Simulation summary

* 3R-NbSe2 (space group R3m): optPBE-vdW density of states within about 0.2 eV of the Fermi level 0.986 states/eV per atom, mean Fermi velocity 2.167 10⁵ m/s
* tetragonal scandium silicide (ScSi$_2$) (space group I4$_1$/amd): DFT (LDA) density of states within about 0.2 eV of the Fermi level 0.404 states/eV per atom
* hexagonal niobium ruthenium silicide (NbRuSi) (space group P$\bar{6}$m2): rev-vdW-DF2 density of states within about 0.2 eV of the Fermi level 0.535 states/eV per atom, mean Fermi velocity 5.304 10⁵ m/s, shear modulus (Hill average) 85.85 GPa, Young's modulus (Hill average) 228.6 GPa, elastic constant C11 385.6 GPa, elastic constant C12 232.8 GPa
* trigonal Y$_3$AsTe$_2$ (space group P$\bar{3}$m1), under biaxial strain of -0.75% in the (0001) plane: DFT-PBEsol density of states within about 0.2 eV of the Fermi level 0.453 states/eV per atom, energy relative to the unstrained cell 0.840 meV/atom, mean in-plane stress, positive in tension -0.693 GPa
* TiAu4 (space group I4/m), +2.4% biaxial strain in the (110) plane: DFT-PBEsol (remark: doubtful: the average over energy may be far from the value at the Fermi level itself, and can even change the other way) density of states within about 0.2 eV of the Fermi level 0.713 states/eV per atom
* W2N (space group Pnnm), on the lattice of Nb2N: DFT-r2SCAN density of states within about 0.2 eV of the Fermi level 0.531 states/eV per atom, Drude plasma energy (mean over directions) 4.889 eV, resistivity times mean free path, ρλ (mean over directions) 10.68 10⁻¹⁶ Ω m²
* ε-Cu3Sn (space group Pmmn), +3% shear strain between [010] and [100]: DFT-r2SCAN density of states within about 0.2 eV of the Fermi level 0.257 states/eV per atom, energy relative to the unstrained cell 2.582 meV/atom, shear stress 1.889 GPa
* LaAgZn2 (space group R3m): vdW-DF-C09 density of states within about 0.2 eV of the Fermi level 0.783 states/eV per atom, mean Fermi velocity 3.680 10⁵ m/s
* tetragonal Mg-Ca compound Mg$_3$Ca (space group I4/mmm): DFT-r2SCAN density of states within about 0.2 eV of the Fermi level 0.562 states/eV per atom
* tetragonal Ba-Mg-Ag-In compound BaMg$_2$AgIn (space group I4mm): SOGGA density of states within about 0.2 eV of the Fermi level 0.763 states/eV per atom
* tetragonal CdSiN$_2$ (space group I$\bar{4}$m2): rev-vdW-DF2 density of states within about 0.2 eV of the Fermi level 0.118 states/eV per atom
* orthorhombic Hf$_3$VCN$_3$ (space group Pmmm): DFT-r2SCAN (remark: doubtful) density of states within about 0.2 eV of the Fermi level 0.234 states/eV per atom, largest spin moment on one atom 2.171 μB
* orthorhombic Ta-Nb-Mn-Fe compound Ta$_4$Nb$_4$MnFe (space group Cmmm): DFT-HSE06 density of states within about 0.2 eV of the Fermi level 0.545 states/eV per atom
* rhombohedral Ba-Mg-Zn compound BaMg$_2$Zn (space group R3m): DFT-PBEsol density of states within about 0.2 eV of the Fermi level 0.880 states/eV per atom, mean Fermi velocity 3.575 10⁵ m/s, shear modulus (Hill average) 11.81 GPa, Young's modulus (Hill average) 30.56 GPa, elastic constant C11 54.40 GPa, elastic constant C12 18.53 GPa
* tetragonal scandium hafnium indium carbide (Sc$_2$HfInC) (space group P4/mmm): DFT-PBEsol density of states within about 0.2 eV of the Fermi level 0.406 states/eV per atom, shear modulus (Hill average) 95.32 GPa, Young's modulus (Hill average) 226.7 GPa, elastic constant C11 251.4 GPa, elastic constant C12 45.55 GPa, elastic constant C13 49.34 GPa
* GeNb3C3Sn (space group Pmm2): rVV10 density of states within about 0.2 eV of the Fermi level 0.502 states/eV per atom